At the PET-OMat-S (machine-learned potential) level, CdCo3O4 (P-4m2) (remark: not the ground state) shows a shear modulus (Hill average) of 25.99 GPa, a Young's modulus (Hill average) of 72.57 GPa, an elastic constant C11 of 173.4 GPa, an elastic constant C12 of 77.88 GPa, an elastic constant C13 of 107.9 GPa and an elastic constant C33 of 120.7 GPa. At the PET-OMat-S (machine-learned potential) level, Sc2Zr2CoNiZn2 (I4mm) shows a shear modulus (Hill average) of 38.46 GPa, a Young's modulus (Hill average) of 102.0 GPa, a highest zone-centre vibration of the computed cell of 241.9 cm⁻¹, an energy of mixing from ScZrCoZn and ScZrNiZn in the P4mm structure of -3.148 meV/atom, a Poisson's ratio (Hill average) of 0.326 and a longitudinal speed of sound in a polycrystal of 4.884 km/s.